Task: estimate the RPBE + transition-state theory with a kT/h prefactor result for an ordinary Si-O bond near the interface of HfSiO₄ with Si(001) (0.1 Å into the Si from interface 1, the upper (001) face of Si against HfSiO4, total charge 0, reaction: Si-O + H2 → Si-H + H-O) (remark: one path at one site in one model; not checked against measurements).
Answer: log10 of the forward rate constant (s⁻¹) from the ZPE-corrected barrier at 125 °C -14.5, log10 of the forward rate constant (s⁻¹) from the ZPE-corrected barrier at 400 °C -3.0, log10 kr (s⁻¹, ZPE-corrected, T = 125 °C) 1.3 and log10 kr (s⁻¹, ZPE-corrected, T = 400 °C) 6.3

Q: What does HSE06 on r²SCAN geometries give for an In atom (neighbours O at 2.06, 2.14, 2.16, 2.20 and 2.20 Å; H at 2.17 Å; nearest metal Ga at 2.97 Å; 2.17 Å from the defect) at an O vacancy holding one H (charge 0; as H on metal; the missing O was bonded to 3 In and 1 Zn; nearest metals Zn at 1.8 Å, In at 1.9 Å, In at 2.3 Å, In at 2.3 Å and Ga at 3.5 Å) in amorphous-phase InGaZnO₄ (remark: not checked against measurements; a learned potential made the glass; it may ionize in a larger cell; this method's Ga and In couplings were 30 to 70% too small in two measured radicals; the isotropic part lacks core polarization; this form is never the stable one in HSE06)?
A: The ¹¹⁵In isotropic hyperfine coupling constant is 264 MHz, the principal value of A(¹¹⁵In) with the smallest magnitude is 255 MHz, the middle eigenvalue of the In-115 hyperfine matrix (ordered by magnitude) is 256 MHz and the ¹¹⁵In HFCC (largest-magnitude principal component) is 280 MHz.

Task: estimate the optB88-vdW on rev-vdW-DF2 geometries result for an ordered monolayer of the aminosilane C15H36N2Si (O-H* + R-SiMe2(NMe2) → O-SiMe2R* + HNMe2, R = 11-aminoundecyl) on 4H-SiC(0001):OH, with a 1:1 ratio of OH to top-layer Si atoms (grafting density 2.04 molecules/nm², 1 per simulation cell) (remark: this kind of calculation missed its lab check; on the hexagonally stacked one of this polytype's two terraces; such changes were mostly too negative; the uncoated slab has two close forms, which differ in work function).
Answer: ΔΦ (vacuum level shift, no band bending) -0.21 eV

Q: What does PBE0-D3(BJ)/SMD//B3LYP-D4 give for the reaction H₃PO₄ + SnF₃(OSi(OH)₃) → SnF₃(OP(O)(OH)₂) + Si(OH)₄ in aqueous solution (in pure water, 1 M undissociated molecules, continuum solvation only) (remark: checked against only a few measurements)?
A: The G(products) − G(reactants) at 25 °C is 5.4 kJ mol⁻¹.

Task: estimate the HSE06 (partly with r²SCAN force constants) + T-matrix and Boltzmann transport result for a substitutional molybdenum dopant (Mo_C) in diamond (C) (q = +2, Mo relaxed off-site, no electron–phonon scattering, defect density 1e20 cm⁻³) (remark: the same calculation in r2SCAN missed its lab check on dopants that give free carriers; from a small supercell, whose images affect the defect strongly).
Answer: lattice thermal conductivity at 300 K with defect scattering from the mass difference only 600 W/(m·K) and lattice thermal conductivity at 300 K with defect scattering from force-constant changes only 812 W/(m·K)

Q: What does HSE give for La on Hf's site next to Zr on Hf's site in monoclinic HfO2 (space group P21/c) (net spin 2 μB at charge +1 and 1 μB at charge 0) (remark: the host also self-traps holes; from an extrapolated curve; such barriers missed their lab check, and real ones can be far lower)?
A: The Eb,p (classical, CC diagram, q = 0 before capture) is 0.15 eV and the activation barrier for capture of a hole at charge 0, Marcus model is 0.19 eV.

Q: What does r²SCAN give for Pt on Ta's site in amorphous Ni50Ta50 (mean over sites) (remark: not checked against measurements; a learned potential made the glass; only 2 sites gave a value; sites were chosen for an easy hop of the host's atom)?
A: The impurity–vacancy binding energy with a neighboring V_Ta (positive values mean attraction) is -0.26 eV and the jump barrier into an adjacent tantalum vacancy is 0.66 eV.

Task: estimate the harmonic transition-state theory on rev-vdW-DF2 result for the reaction Zr(MeCp)2(CH3)* → Zr(MeCp)2* + CH3* on Al-terminated D023-ZrAl3(110) (remark: this method missed its lab check on barriers).
Answer: log10(kf/s⁻¹) at 200 °C 5.8, log10(kf/s⁻¹) at 300 °C 7.1, log10(kf/s⁻¹) at 400 °C 7.9 and log10(k_rev/s⁻¹) at 300 °C, per site at unit coverages 4.5

Q: What does PBEsol on r²SCAN+rVV10 geometries give for a periodic anatase TiO₂/GeO₂ (100) heterostructure (2 and 1 cation planes in turn, stress-free, space group Imma, the ideal anatase cell's axes) (remark: not checked against measurements)?
A: The mean Born effective charge Z*aa of O is -2.77 e, the mean Born effective charge Z*bb of O is -2.82 e and the mean oxygen Born dynamical charge along c is -2.49 e.

Q: What does r²SCAN ΔSCF give for nickel in an interstitial position (Niᵢ) in diamond-cubic Ge (space group Fd3̄m, no. 227) (at the measured lattice, charge 0, atom: Ge with 1 Ni at 2.40 Å and 4 Ge at 2.44 to 2.51 Å, 2.4 Å from the defect) (remark: such values missed their lab check; one k-point can split like atoms by about 0.3 eV)?
A: The EB(Ge 2p) − EB(Ge 2p, perfect crystal) is -0.08 eV, the initial-state Ge 2p binding-energy shift with respect to the pristine crystal is -0.04 eV and the final-state contribution to the Ge 2p core-level shift relative to the perfect crystal is -0.04 eV.

Q: What does HSE06 ΔSCF on r²SCAN+rVV10 geometries give for a C atom (in C3H9Si; bonded to 3 H and Si; one of 3 alike) of reacted SiMe3Cl (split into C3H9Si (on Si) and Cl (on Si)) on bare Si(111), with adatoms and rest atoms (2×2) (coverage 0.65 per nm²) (remark: its lab check passed, but had no case like this; the real surface's full reconstruction is left out; other products may be lower)?
A: The C 1s binding energy (referenced to the vacuum level of the adsorbate-free surface, calibrated to one measured line) is 288.63 eV.

Task: estimate the ωB97M-V/SMD//B3LYP-D4 with no outer waters result for [As(H₂PO₄)₂(OH)] in water (trigonal pyramidal, singlet, ligand bound by 2 phosphoryl O, protonated at phosphoryl O ×4; ligand, in any protonation state: phosphate).
Answer: highest occupied orbital eigenvalue εH -11.258 eV, ε_LUMO (orbital may be diffuse) 0.809 eV, continuum solvation free energy ΔG_solv -105.4 kJ mol⁻¹ and total dipole moment 7.37 D

Task: estimate the ωB97M-V//ωB97X-D3(BJ) result for the gas-phase dissociation LaCl2(SMe)⁺ (rearranged) → LaCl2 + SMe⁺ (rearranged) (remark: not checked against measurements).
Answer: dissociation energy at 0 K 3.35 eV

Q: What does B3LYP-D4/C-PCM with no outer waters give for aqueous [As(C2H4NO2)(OH)3]⁻ (seesaw, singlet, ligand bound by 1 amine N; ligand, in any protonation state: glycinate)?
A: The distance from the most positive H to its bonded O atom is 0.971 angstrom, the zero-point energy correction is 285.1 kJ mol⁻¹ and the coordination number of As is 4.

Q: What does r²SCAN with HSE06 band edges give for Rh on Al's site in InAlP2 (space group P-4m2) (with the pure elements as reservoirs) (remark: a lower state may be missing; not checked against measurements)?
A: The E_form (EF at midgap) is 2.19 eV and the stable charge state q at midgap EF is 0.00 e.

Task: estimate the RPBE//rev-vdW-DF2 result for SiH₄(a) → SiH₃(a) + H(a) on Si-terminated t-WSi₂(112) predosed to a coverage of 14.5 O atoms/nm² (slab area 1.24 × 10⁻¹⁴ cm² per cell) (remark: not checked against measurements; the surface itself rearranges; the layer rearranges into a lower form than its reference; the layer has a lower arrangement that the search missed; may include a further rebuilding of the surface).
Answer: energy change of the surface reaction, each species adsorbed on its own 0.13 eV

Q: What does RPBE on rescaled r²SCAN geometries give for one H atom captured by the Ta monovacancy in TiTaN₂ (space group I4₁/amd, no. 141) (H with 1 NN N, one host atom moved: Ti_Ti → Ti_Ta) (remark: not checked against measurements; the real crystal is probably full of vacancies, unlike this ideal one; the lone vacancy reconstructs, with one Ti atom moved from its own site to a site of Ta)?
A: The Eb of interstitial H to the vacancy (no ZPE, Eb > 0 for attraction) is 1.30 eV and the H–vacancy binding energy (relative to interstitial H, positive for attraction, with r2SCAN ZPE correction) is 1.28 eV.

Task: estimate the one-shot HSE06 on r²SCAN+rVV10 orbitals and geometries result for a free-standing (001) film of 6 cation layers cut from antipolar orthorhombic (Pbca) ZrO2 (indexed on a 10.1 × 5.3 × 5.1 Å cell, with 2 × (O replaced by NH) on each face per 53 Å² cell) (remark: not checked against measurements; sensitive to the arrangement of H; the k-mesh can miss a band edge).
Answer: average bulk-based EA of the two surfaces 2.25 eV

Task: estimate the PBEsol on r²SCAN+rVV10 geometries result for a freestanding (110)-oriented rutile TiO₂ (P42/mnm) film 6 cation layers thick (2×1 cell with bare faces: 1 Al substituted for Ti, 1 H_i, 38 Å² cell, dopant layer = 2nd cation layer from the surface) (remark: not checked against measurements).
Answer: solution energy (taking up corundum and H2O and giving off rutile TiO2) -0.115 eV per Al and doping-induced change in the vacuum level difference (dopant-side surface minus opposite surface) 0.09 eV

Task: estimate the HSE06-D3(BJ)//r²SCAN+rVV10 with a ωB97M-V cluster correction result for the etch step (*O)3Si(OH) + H2O(g) + H2O(g) → (*O)2Si(OH)2 + *OH + H2O(g) (H2O breaking the Si-O back bond, with a second H2O as the proton's relay) on α-cristobalite SiO₂(101) with 4.9 NH₂ per nm² (simulation box with 1.63 nm² in-plane area) (remark: r2SCAN+rVV10 missed its lab check on barriers; a lower path may exist; the surface is metastable, as it has a lower form).
Answer: energy barrier from the adsorbed reactants to the transition state 1.84 eV, transition state energy ETS referenced to the free reactants 0.73 eV and reverse activation energy relative to the adsorbed products 0.55 eV

Q: What does r²SCAN+rVV10//rev-vdW-DF2 give for (CH₃)₂NNH₂* decomposition into N(CH₃)₂* and NH₂* on the Mo(110) surface carrying 2.3 acac groups per nm² (1.75 nm² cell, acac: acetylacetonate) (remark: the same calculation in rev-vdW-DF2 missed its lab check on clean surfaces' barriers; the layer has a lower arrangement that the search missed; the clean surface's cell may differ in width)?
A: The ΔETS relative to the clean surface (gas-phase reference for both) is 0.66 eV.

Q: What does r²SCAN+rVV10 give for tungsten in an interstitial position (Wᵢ) in orthorhombic Sb₂Se₃ (remark: the guest may have taken a host atom's site)?
A: The Bader charge on W for defect charge state q = +2 is 1.22 e.

Task: estimate the rev-vdW-DF2 result for CH₂CCHC on the (100) surface of iridium.
Answer: q_ads (Bader) -0.56 e, adsorbate-induced work function change, one adsorbate per 1.19 nm² -0.56 eV and top harmonic vibrational frequency of the adsorbed species 3027 cm^-1

Task: estimate the r²SCAN result for a Ga atom (bonded to 4 O at 1.80 to 1.89 Å) (the lower in coupling of 2 such) in a-GaZnO (Ga:Zn = 5:1) (non-defective cell, melt-quench realization 4) (remark: such values missed their lab check; a learned potential made the glass).
Answer: NQCC C_Q for Ga-71 13.3 MHz and EFG tensor asymmetry 0.83